First-principles data

| Crystal | Space group | Functional | Remark | Result | observed |
|---|---|---|---|---|---|
| CuAu-ordered copper indium disulfide | - | DFT (LDA) | - | Debye characteristic temperature from elastic data 291.9 K | CuInS2 (roquesite, I-42d): Debye temperature 273 K (extrapolated to 0 K) |
| CsNaSe | P-6m2 | PET-OMAD-S (machine-learned potential) | without LO-TO splitting | highest Γ-point phonon frequency 205 1/cm | - |
| tungsten diphosphide | C2/m | DFT (r2SCAN) | - | electron-phonon coupling constant λ 0.370; electron mean free path λ (300 K) 5.625 nm | - |
| barium disulfide | Immm | hybrid DFT (HSE06) | - | ΔHf -1.6 eV atom⁻¹ | - |